First-principles data

Crystal & Symmetry & Case & Method & Remark & Result & experiment \\
\hline
CsRb2MgI5 & No. 71 & - & TASK & - & calculated smallest direct gap 5.398 eV & - \\
K5H4Br & No. 71 & lattice fixed to that of K5H4Cl & PBEsol+D3 & - & calculated smallest direct gap 3.501 eV & - \\
TiIrMgAl & No. 216 & - & r2SCAN+D3(BJ)-ATM & - & calculated smallest direct gap 1.494 eV & - \\
Pb7SnSe8 & P4/mmm & - & HSE06 & - & calculated smallest direct gap 0.343 eV & - \\
CaHg2Zn2S5 & No. 160 & - & AM05 & - & calculated smallest direct gap 0.769 eV & - \\
ordered BiTeI0.75Cl0.25 & No. 8 & - & SCAN0 & - & calculated smallest direct gap 2.297 eV & - \\
TiS2 & Pca21 & on the lattice of HfS2 & HSE06 & - & calculated smallest direct gap 1.388 eV & - \\
MgLa2SnO6 & R-3 & - & DD-RSH-CAM & - & calculated smallest direct gap 7.326 eV & - \\
ordered CuGa0.5Al0.5Se2 & No. 82 & applied [110]–[001] shear of +1.8% & DD-r2SCANH & - & calculated smallest direct gap 1.810 eV & - \\
ordered Ba0.5Ca0.5AgAs & No. 164 & (11-20)-plane biaxial strain: +2% & HSE06 & - & calculated smallest direct gap 0.310 eV; energy relative to the unstrained cell 5.979 meV/atom; mean in-plane stress, positive in tension 1.848 GPa & - \\
CdIn2S4 & No. 121 & applied [001]–[100] shear of +3% & PBEsol & - & calculated smallest direct gap 1.241 eV & unstrained CdIn2S4 (spinel, Fd-3m): smallest direct gap = 2.62 eV (300 K, allowed transition, optical) \\
zincblende InP & No. 216 & (110)-plane biaxial strain: +1% & LDA & - & calculated smallest direct gap 0.365 eV & unstrained InP (cubic (-43m), F-43m): band gap = 1.35 eV \\
MgO & No. 225 & +1.5% strain along the [111] axis, no transverse cell relaxation & r2SCAN & - & calculated smallest direct gap 5.534 eV & unstrained MgO (Fm-3m): band gap = 7.7 eV (direct, optical) \\
BaCuAs & No. 187 & lattice fixed to that of BaPdAs & HSE06 & - & calculated smallest direct gap 0.954 eV & - \\
rhombohedral BaBiO3 & - & applied [1-100]–[0001] shear of +1.12% & PBEsol & doubtful: the gap is so narrow that the bands may be crossed or inverted & calculated smallest direct gap 0.923 eV & - \\
Mg2GeZn2O5 & No. 160 & lattice fixed to that of Mg2CdZn2O5 & PBEsol & - & calculated smallest direct gap 1.040 eV & - \\